At the MGGAC level, rhombohedral CsNa₂CeCl₆ [R3, no. 146] shows a magnetization M of 0.1 μB per atom.
At the r2SCAN+D3(BJ) level, AlInSSe$_2$ [Cc] (remark: doubtful) shows a hole effective mass m$_h$* harmonically averaged over directions of 0.766 m_0.
According to PBEsol, hexagonal Ni$_3$Sn has a DOS within ~0.2 eV of E$_F$ of 0.586 states/eV per atom.
At the PBEsol level, Ba$_2$Ag$_2$Se$_3$ [C2/m] shows a V/N of 27 Å3/atom.
At the MS-B86bl level, CuIrNi$_2$Al$_4$ [Pmm2] shows a theoretical bandgap energy of 0.0 eV.
According to PET-MAD-S 1.6 (machine-learned potential), In6PAs5 [P-4m2] has a formation energy per atom of -0.4 eV/atom.
According to PBEsol, YAl3O6 [R3] (+2.25% uniaxial strain along [0001], other dimensions held) has a strain energy per atom of 4.566 meV/atom and a uniaxial stress σ (positive in tension) of 6.665 GPa.
At the r2SCAN level, In$_3$AlN$_3$Sb [Pmm2] (remark: without LO-TO splitting) shows a highest phonon wavenumber at q = 0 (without LO–TO splitting) of 563 cm-1.
According to r2SCAN, K$_5$H$_4$F [R$\bar{3}$m] ([0001], [11$\bar{2}$0] shear strain component = +1.2%) has a theoretical minimum direct band gap of 4.113 eV.
At the TM level, Mo$_4$ZnGeC$_2$ [P$\bar{6}$m2] shows a formation energy per atom of -0.1 eV/atom.
At the evGW0@PBEsol level, cubic ZnSe (+1.5% strain applied along the [001] axis) shows a theoretical minimum direct band gap of 2.475 eV. When unstrained ZnSe (cubic, F-43m) is measured, the band gap is 2.8 eV.
At the PBEsol level, Ba$_4$SbICl$_4$ [Cm] (+1.5% strain applied along the [010] axis) shows a strain energy per atom of 0.686 meV/atom and a uniaxial stress σ (positive in tension) of 0.395 GPa.
At the PET-OMat-S (machine-learned potential) level, CuAlHf$_2$O$_6$ [R3] (at 8 GPa) shows a softest optical mode frequency at q = 0 (negative if unstable) of 87.37 cm-1.
According to r2SCAN, B$_2$Al$_4$AsSb$_5$ [P3m1] ([0001], [1$\bar{1}$00] shear strain component = +6.75%) has a strain energy per atom of 11.83 meV/atom and a shear component of the stress tensor of 2.252 GPa.
According to LDA (VWN), YNb$_2$Ru$_3$ [P4/mmm] has a DOS within ~0.4 eV of E$_F$ of 0.844 states/eV per atom.
At the optB86b-vdW level, In$_4$PSb$_3$ [R3m] ((0001) plane strained biaxially by -4.5%) shows a DOS within ~0.2 eV of E$_F$ of 0.067 states/eV per atom.